First-principles data

the transition state of the gas-phase insertion Ti(CH3)Cl3 + SiCl2 → Ti(SiCl2CH3)Cl3, singlet path
functional: ωB97X-D3(BJ)
Ti-C distance (breaking bond): 2.03 angstrom
Mayer bond order of the scissile titanium–carbon bond: 1.17
Ti-Si distance (forming bond): 3.44 angstrom
Mayer bond order of the incipient Ti···Si bond: 0.10
Si-C distance (forming bond): 3.33 angstrom
Mayer bond order of the incipient Si···C bond: 0.00

gas-phase protolysis Ti(CH3)2Cp2 + N2H4 → Ti(NH2NH)(CH3)2Cp + CpH
functional: ωB97X-D3(BJ)
first reactant's reacting Ti–C bond length: 2.36 angstrom
MBO of the reacting Ti–C bond in reactant 1: 1.91
Ti Hirshfeld charge (first reactant): 0.34 e
length of the reacting H–N bond in the second reactant: 1.02 angstrom
H–N Mayer bond order in the second reactant (reacting bond): 0.99